Calculations on ZnAu3 (space group P-6m2) with optB86b-vdW yield a min. optical phonon freq. at Γ (imag. as negative) of 39.92 1/cm. With HSE12s, we obtain for Mg2YAg3 (space group P4/mmm) a volume per atom of 20.6 Å³/atom.